{"compound": "Ni(BF4)F(2-10) slab", "space_group": "P-1", "method": "r²SCAN+U+rVV10", "surface energy γ [J/m2]": 0.49}
{"compound": "Ba3Ca4H12BrCl(0001) slab", "space_group": "P-6", "method": "DFT-r2SCAN", "surface energy γ [J/m2]": 0.59}
{"compound": "GeSiTe3(10-12) slab", "space_group": "P-31m", "method": "r²SCAN+rVV10", "surface energy γ [J/m2]": 0.29}
{"compound": "Na7Li(001) slab", "space_group": "P4/nmm", "method": "DFT-r2SCAN", "surface energy γ [J/m2]": 0.23}